DFT results

compound; space group; case; method; remark; result; observed
Ca4Zr3O10; I4/mmm; at 2 GPa; HSE; -; "lattice constant a 4.086 Å; lattice constant c 28.21 Å; density 4.188 g/cm³; mean distance to the nearest neighbour 2.151 Å; shortest distance from O to its first shell of neighbours 2.033 Å; longest distance from O to its first shell of neighbours 2.170 Å"; -
ordered Cs0.5K0.5InF3; R3; +2.4% biaxial strain in the (10-10) plane; RS-DDH; -; calculated smallest direct gap 5.833 eV; -
CrPt2In; P4/mmm; -; r²SCAN; -; energy of formation -0.47 eV per atom; -
Ag3NbS2Se2; Cmm2; -; PET-OMat-S (machine-learned potential); -; energy of formation -0.47 eV per atom; -
VMo2O8; P-3m1; -; r²SCAN+rVV10; -; volume 14.4 Å³ per atom; -
MnPtCoGe; F-43m; -; r²SCAN; -; net moment 1.50 μB per atom; -
D023 MnPd3; -; -; PBEsol+SOC; not the ground state; "density of states within about 0.2 eV of the Fermi level 0.971 states/eV per atom; largest spin moment on one atom 3.854 μB; largest orbital moment on one atom, in size 0.011 μB"; ordered moment 4.1 μB (tetragonal, for Mn, 77 K)
BaAg2MnS4; I222; -; r²SCAN; -; "density of states within about 0.2 eV of the Fermi level 0.352 states/eV per atom; spin polarisation near the Fermi level 77.90 %; largest spin moment on one atom 3.267 μB"; -